Simulation summary

GFN1-xTB (tight binding) gives Al4AsP3 [P-43m] (-0.75% biaxial strain in the (111) plane) (remark: without LO-TO splitting) a highest zone-center phonon frequency of 389 cm⁻¹. PBE gives TaSiC2 [P63mc] an elastic constant C33 of 337.9 GPa and an elastic constant C44 of 71.56 GPa. r²SCAN predicts that Pb<sub>3</sub>GeSn<sub>2</sub> [No. 44] (ε<sub>biax</sub> = +4.5% in the (010) plane, all other strains zero) has a calculated band gap of 0.00 eV. SevenNet-l3i5 (machine-learned potential) gives HfTiSbP [P-6m2] (P3m1 order with 5% unlike pairs) a volume of 19.5 Å³ per atom. PET-OMat-S (machine-learned potential) predicts that InY<sub>2</sub>N<sub>3</sub> [No. 12] has a bulk modulus of 146 GPa. PBEsol predicts that Ni<sub>3</sub>La [No. 166] (uniaxial strain ε = +1% along [1-100]) has an energy relative to the unstrained cell of 0.511 meV/atom and a uniaxial stress, positive in tension of 1.123 GPa. CHGNet 0.3.0 (machine-learned potential) gives WZrO<sub>5</sub> [No. 107] a volume of 20.0 Å³ per atom. PBEsol predicts that ordered Sr<sub>0.5</sub>Ca<sub>0.5</sub>H<sub>2</sub> [No. 31] has an elastic Debye temperature of 448.3 K.